ordered BaGa2Se1.5S0.5Te2 in Pm
functional: hybrid DFT (HSE06)
remark: doubtful: it includes the strain energy of another functional's geometry
mixing energy relative to BaGa2Se2Te2 and BaGa2S2Te2 in the Cccm structure: 0.065 meV/atom